First-principles data

Task: estimate the harmonic transition-state theory on optB88-vdW//rev-vdW-DF2 result for cyclo[CCCHCCH(O)CH]_ad → CHCCCHCCHO_ad on the (100) surface of Ir (remark: the same calculation in rev-vdW-DF2 missed its lab check on barriers).
Answer: 200 °C forward rate constant, log10(k/s⁻¹) 7.6, 300 °C forward rate constant, log10(k/s⁻¹) 8.7, 400 °C forward rate constant, log10(k/s⁻¹) 9.5 and log10 kr (s⁻¹) for the reverse reaction at 300 °C -7.8

Task: estimate the harmonic transition-state theory on RPBE//rev-vdW-DF2 result for the reaction Al(N(CH3)2)(iPr-amd)* → Al(iPr-amd)* + N(CH3)2* on Al-terminated Ni2Al3(10-11) (iPr-amd: N,N'-diisopropylacetamidinate).
Answer: 200 °C forward rate constant, log10(k/s⁻¹) 4.4, 300 °C forward rate constant, log10(k/s⁻¹) 5.8, 400 °C forward rate constant, log10(k/s⁻¹) 6.8 and log10 of the reverse rate constant in s⁻¹ at 300 °C, per site at unit coverages 5.3